{"formula": "Pb4Te3Se", "sg": "Pm-3m", "xc": "MACE-MPA-0 (machine-learned potential)", "remark": "doubtful: the cell and its end members may not have kept one structure", "E_mix (ref. PbSe and PbTe, both Fm-3m) [meV per atom]": 24.25}
{"formula": "Pb2TeSe", "sg": "P4/mmm", "xc": "DFT-r2SCAN", "remark": "doubtful: it includes the strain energy of another functional's geometry", "E_mix (ref. PbSe and PbTe, both Fm-3m) [meV per atom]": 36.56}